Simulation summary

Crystal, Symmetry, Method, Result
B9Ba3InO18, #176, r2SCAN, electron effective mass mn* (density of states) 0.65 m0; effective density of states at the conduction band edge at 300 K 1.3e+19 cm^-3; energy offset of the second conduction band from the first 0.34 eV; hole mass 4.5 m0; hole density-of-states effective mass 9.0 m0; effective valence band density of states (300 K) 6.8e+20 cm^-3
RbSmS4, P4/nbm, r2SCAN+rVV10, electron effective mass mn* (density of states) 2.3 m0; effective density of states at the conduction band edge at 300 K 8.8e+19 cm^-3; energy offset of the second conduction band from the first 0.39 eV; hole mass 0.50 m0; hole density-of-states effective mass 1.2 m0; effective valence band density of states (300 K) 3.2e+19 cm^-3
AgP2Se6Y, #163, r2SCAN+rVV10, electron effective mass mn* (density of states) 4.0 m0; effective density of states at the conduction band edge at 300 K 2e+20 cm^-3; energy offset of the second conduction band from the first 0.00 eV; hole mass 1.7 m0; hole density-of-states effective mass 4.9 m0; effective valence band density of states (300 K) 2.7e+20 cm^-3
Cs2F6K3Tl, #12, r2SCAN, electron effective mass mn* (density of states) 5.4 m0; effective density of states at the conduction band edge at 300 K 3.2e+20 cm^-3; energy offset of the second conduction band from the first 0.76 eV; hole mass 7.5 m0; hole density-of-states effective mass 8.3 m0; effective valence band density of states (300 K) 6e+20 cm^-3
Ba3CoTa2O9, P-3m1, r2SCAN+U, electron effective mass mn* (density of states) 1.0 m0; effective density of states at the conduction band edge at 300 K 2.6e+19 cm^-3; gap to the next-higher conduction band in the same spin channel 0.64 eV; hole mass 6.3 m0; hole density-of-states effective mass 6.4 m0; effective valence band density of states (300 K) 4e+20 cm^-3
C5H7CdCl2N3O3, #2, r2SCAN+rVV10, electron effective mass mn* (density of states) 9.8 m0; effective density of states at the conduction band edge at 300 K 7.7e+20 cm^-3; energy offset of the second conduction band from the first 0.09 eV; hole mass 5.9 m0; hole density-of-states effective mass 8.8 m0; effective valence band density of states (300 K) 6.6e+20 cm^-3
Ba2MnS5Zr, #36, r2SCAN+rVV10, electron effective mass mn* (density of states) 0.99 m0; effective density of states at the conduction band edge at 300 K 2.5e+19 cm^-3; gap to the next-higher conduction band in the same spin channel 0.23 eV; hole mass 6.4 m0; hole density-of-states effective mass 5.8 m0; effective valence band density of states (300 K) 3.5e+20 cm^-3
NaCl-type strontium telluride, -, r2SCAN+rVV10, electron effective mass mn* (density of states) 0.91 m0; effective density of states at the conduction band edge at 300 K 2.2e+19 cm^-3; energy offset of the second conduction band from the first 2.44 eV; hole mass 0.65 m0; hole density-of-states effective mass 1.3 m0; effective valence band density of states (300 K) 3.8e+19 cm^-3